First-principles data

At the DFT-r2SCAN level, La2Rh4SnSb3 [P-4m2] (remark: the magnetic order is undecided) shows a net magnetization of 0.08 Bohr magnetons per atom.